Simulation summary

amorphous SiO2 with 4.1 OH per nm², reaction O-H* + Hf(OiPr)4 → O-Hf(OiPr)3* + iPrOH (Hf(OiPr)4 = tetraisopropoxohafnium) at a full inhibitor layer of bis(dimethylamino)dimethylsilane (bound by SiMe2(NMe2)2 + H* → SiC4H12N* + C2H7N; 2.1 per nm²), 1.45 nm² cell, gas at 10 Pa | transition-state theory on optB88-vdW//r2SCAN+rVV10 (remark: not checked against measurements; one patch of a glass that a learned potential made; the separated products may be too high; the slab has a lower form; with estimated vibrations) | Arrhenius activation energy for desorption of the gaseous product at 250 °C: 0.55 eV | lg(k_des/s⁻¹) for gaseous product desorption, T = 250 °C: 12.3